First-principles data

When Cu3AgPb2Te6 in P1 (+3% uniaxial strain along [001]) is calculated with GGA-PBEsol, the calculated band gap is 0.00 eV. When Ge2H6O2S in Cmcm (under uniaxial strain of -0.75% in the [010] direction) is calculated with r2SCAN+D3(BJ), the volume is 13.9 Å3/atom. When Mg2TiS4 in P-3m1 is calculated with TASK, the directional harmonic mean hole mass ⟨1/mh*⟩⁻¹ is 1.058 m_e. We ran GGA-PBEsol on Ni7PtSn8 in P-3m1 and found that its volume is 17.2 Å3/atom. When Ni3AgSn2Sb in Cm (biaxial ε∥ = +1.5%, (100) plane) is calculated with GGA-PBEsol, the DOS within ~0.2 eV of EF is 0.463 states/eV per atom, the strain energy is 3.579 meV per atom and the mean in-plane stress σ∥ (positive = tensile) is 2.213 GPa. When Ti6C in P-31m is calculated with HSE, the volume is 15.6 Å3/atom. We ran SevenNet-l3i5 (machine-learned potential) on Ni5TlP in P4/mmm and found that its formation energy per atom is -0.14 eV atom⁻¹. We ran DFT-LDA on Ag2CdSiSeTe3 in Aem2 (Cm ordered phase, 42% dissimilar pairs) (remark: doubtful: it includes the strain energy of another functional's geometry) and found that its relative energy taking the Cm atomic ordering with 50% unlike-species pairs as zero is 1.118 meV per atom.